Calculated properties

LiAlAs₂O₇ (C2) by HSE -> electronic dielectric constant 2.98, index of refraction (n) 1.73, birefringence δ 0.019, below-gap reflectance 0.071, electronic part of the polarisability (αel) 11.3 Å³ per formula unit
In2Te5(I) (Cc) by r²SCAN and r²SCAN+rVV10 -> electronic dielectric constant 11.8, ε_ion 22.7, index of refraction (n) 3.44, birefringence δ 0.812, below-gap reflectance 0.301, electronic part of the polarisability (αel) 45.9 Å³ per formula unit
calcium metaborate (CaB₂O₄) (Pbcn) by r²SCAN -> electronic dielectric constant 2.73, ε_ion 4.58, index of refraction (n) 1.65, birefringence δ 0.128, below-gap reflectance 0.060, electronic part of the polarisability (αel) 6.71 Å³ per formula unit
MnTaMoO₆ (P4₂nm) by r²SCAN+U and HSE06 -> electronic dielectric constant 6.22, ε_ion 54.2, index of refraction (n) 2.49, birefringence δ 0.101, below-gap reflectance 0.183, electronic part of the polarisability (αel) 15.8 Å³ per formula unit
krieselite (Al₂GeO₄F₂) by r²SCAN -> electronic dielectric constant 2.75, ε_ion 4.10, index of refraction (n) 1.66, birefringence δ 0.003, below-gap reflectance 0.061, electronic part of the polarisability (αel) 8.02 Å³ per formula unit
In₃GaO₆ (Cmc2₁) by r²SCAN -> electronic dielectric constant 4.44, ε_ion 9.73, index of refraction (n) 2.11, birefringence δ 0.040, below-gap reflectance 0.127, electronic part of the polarisability (αel) 15.4 Å³ per formula unit
ZnSiAsP (Cc) by HSE -> electronic dielectric constant 9.56, index of refraction (n) 3.09, birefringence δ 0.020, below-gap reflectance 0.261, electronic part of the polarisability (αel) 14.2 Å³ per formula unit
MgS (R3m) by HSE -> electronic dielectric constant 3.73, index of refraction (n) 1.93, birefringence δ 0.011, below-gap reflectance 0.101, electronic part of the polarisability (αel) 5.16 Å³ per formula unit; vs measured: MgS (B1, Fm-3m): refractive index 2.271 (at 589 nm); MgS (rock-salt, Fm-3m): electronic permittivity 5.11
SrSeF₆ (R3̄m) by HSE -> electronic dielectric constant 2.66, index of refraction (n) 1.63, birefringence δ 0.068, below-gap reflectance 0.058, electronic part of the polarisability (αel) 9.17 Å³ per formula unit
LiCdPO4 (Pna21) by r²SCAN -> electronic dielectric constant 2.89, ε_ion 6.30, index of refraction (n) 1.70, birefringence δ 0.033, below-gap reflectance 0.067, electronic part of the polarisability (αel) 7.48 Å³ per formula unit
marcasite-type iron diselenide (Pnnm) by HSE -> electronic dielectric constant 12.1, index of refraction (n) 3.47, birefringence δ 0.531, below-gap reflectance 0.306, electronic part of the polarisability (αel) 9.27 Å³ per formula unit
Ba₃CaTiWO₉ (P6₃mc) by HSE -> electronic dielectric constant 3.86, index of refraction (n) 1.96, birefringence δ 0.028, below-gap reflectance 0.106, electronic part of the polarisability (αel) 26.1 Å³ per formula unit
Ba2ScAlS5 (Cmc21) by r²SCAN and r²SCAN+rVV10 -> electronic dielectric constant 5.09, ε_ion 7.15, index of refraction (n) 2.26, birefringence δ 0.099, below-gap reflectance 0.149, electronic part of the polarisability (αel) 30.8 Å³ per formula unit
Sr2P2Se6 (P21/c) by r²SCAN and r²SCAN+rVV10 -> electronic dielectric constant 5.77, ε_ion 3.47, index of refraction (n) 2.40, birefringence δ 0.055, below-gap reflectance 0.170, electronic part of the polarisability (αel) 39.1 Å³ per formula unit
CuP2O6 (C2/c) by r²SCAN and HSE06 -> electronic dielectric constant 2.38, ε_ion 1.91, index of refraction (n) 1.54, birefringence δ 0.111, below-gap reflectance 0.046, electronic part of the polarisability (αel) 9.75 Å³ per formula unit
YOS (Cmce) by r²SCAN -> electronic dielectric constant 5.51, ε_ion 8.73, index of refraction (n) 2.35, birefringence δ 0.361, below-gap reflectance 0.162, electronic part of the polarisability (αel) 7.14 Å³ per formula unit
La3AsO6 (Cmc21) by r²SCAN (remark: has imaginary modes) -> electronic dielectric constant 4.03, index of refraction (n) 2.01, birefringence δ 0.042, below-gap reflectance 0.112, electronic part of the polarisability (αel) 20.4 Å³ per formula unit, highest polar longitudinal optical phonon frequency 698 cm⁻¹
La2MnO2Se2 (Cmc21) by HSE -> electronic dielectric constant 5.85, index of refraction (n) 2.42, birefringence δ 0.091, below-gap reflectance 0.172, electronic part of the polarisability (αel) 21.5 Å³ per formula unit
Sr₃Fe₂O₅ (Immm) by r²SCAN+U and HSE06 -> electronic dielectric constant 4.39, ε_ion 9.61, index of refraction (n) 2.09, birefringence δ 0.213, below-gap reflectance 0.125, electronic part of the polarisability (αel) 18.4 Å³ per formula unit
RbBi(SCN)₄ (P2₁2₁2) by r²SCAN -> electronic dielectric constant 3.97, ε_ion 9.28, index of refraction (n) 1.99, birefringence δ 0.346, below-gap reflectance 0.110, electronic part of the polarisability (αel) 34.4 Å³ per formula unit
Cd₄BeTe₅ (I4̄) by r²SCAN and r²SCAN+rVV10 -> electronic dielectric constant 7.47, ε_ion 2.90, index of refraction (n) 2.73, birefringence δ 0.014, below-gap reflectance 0.215, electronic part of the polarisability (αel) 51.6 Å³ per formula unit
AgCu2PS4 (Pmn21) by HSE -> electronic dielectric constant 6.70, index of refraction (n) 2.59, birefringence δ 0.058, below-gap reflectance 0.196, electronic part of the polarisability (αel) 23.1 Å³ per formula unit
Ba₂Sr(BO₃)₂ (C2/m) by HSE -> electronic dielectric constant 3.06, index of refraction (n) 1.75, birefringence δ 0.098, below-gap reflectance 0.074, electronic part of the polarisability (αel) 15.7 Å³ per formula unit
NaSbP₂S₆ (P2₁) by r²SCAN -> electronic dielectric constant 5.45, ε_ion 8.78, index of refraction (n) 2.33, birefringence δ 0.121, below-gap reflectance 0.160, electronic part of the polarisability (αel) 33.8 Å³ per formula unit
Sr₂ScRuO₆ (Fm3̄m) by r²SCAN and HSE06 (remark: has imaginary modes) -> electronic dielectric constant 5.20, index of refraction (n) 2.28, birefringence δ 0.000, below-gap reflectance 0.152, electronic part of the polarisability (αel) 17.7 Å³ per formula unit, highest polar longitudinal optical phonon frequency 803 cm⁻¹
K₂Sn₂S₅ (C2/c) by HSE -> electronic dielectric constant 4.92, index of refraction (n) 2.22, birefringence δ 0.206, below-gap reflectance 0.143, electronic part of the polarisability (αel) 31.8 Å³ per formula unit
GdBi₂O₄Cl (P4/mmm) by HSE -> electronic dielectric constant 4.90, index of refraction (n) 2.21, birefringence δ 0.146, below-gap reflectance 0.143, electronic part of the polarisability (αel) 18.4 Å³ per formula unit
Mg2Cr2O7 (P-1) by HSE -> electronic dielectric constant 3.82, index of refraction (n) 1.95, birefringence δ 0.108, below-gap reflectance 0.104, electronic part of the polarisability (αel) 15.1 Å³ per formula unit
KScS₂ (R3̄m) by HSE -> electronic dielectric constant 4.79, index of refraction (n) 2.19, birefringence δ 0.304, below-gap reflectance 0.139, electronic part of the polarisability (αel) 12.3 Å³ per formula unit
Pb₄IF₇ (Cmcm) by r²SCAN (remark: has imaginary modes) -> electronic dielectric constant 3.98, index of refraction (n) 2.00, birefringence δ 0.082, below-gap reflectance 0.110, electronic part of the polarisability (αel) 27.2 Å³ per formula unit, highest polar longitudinal optical phonon frequency 376 cm⁻¹
AgInGeS₄ (I4̄) by HSE -> electronic dielectric constant 5.38, index of refraction (n) 2.32, birefringence δ 0.003, below-gap reflectance 0.158, electronic part of the polarisability (αel) 24.0 Å³ per formula unit
SbAsSe₃ (P2₁/m) by r²SCAN and r²SCAN+rVV10 (remark: has imaginary modes) -> electronic dielectric constant 18.1, index of refraction (n) 4.26, birefringence δ 1.253, below-gap reflectance 0.384, electronic part of the polarisability (αel) 26.4 Å³ per formula unit, highest polar longitudinal optical phonon frequency 257 cm⁻¹